First-principles data

PbLaO2Cl in P21/m
functional: r2SCAN meta-GGA
distance between the nearest lead and oxygen atoms: 2.32 Å
distance between the nearest lanthanum and oxygen atoms: 2.34 Å
distance between the nearest lanthanum and chlorine atoms: 3.03 Å

EuMg2Si2 in I4/mmm
functional: r2SCAN meta-GGA
imaginary part of the interband dielectric function at 3 eV: 13
imaginary part of the interband dielectric function at 5 eV: 8.3

MnRuIr₂ intermetallic in P4/mmm
functional: r2SCAN meta-GGA
N_3d(EF) of Mn in states/(eV·Mn atom): 0.54
N_4d(EF) of Ru in states/(eV·Ru atom): 0.89
N_5d(EF) of Ir in states/(eV·Ir atom): 0.78

lithium calcium niobium fluoride Li₂CaNbF₈ in I4̄
functional: r2SCAN shifted to the HSE06 gap
no(589 nm): 1.53
refractive index along the c axis at 589 nm: 1.55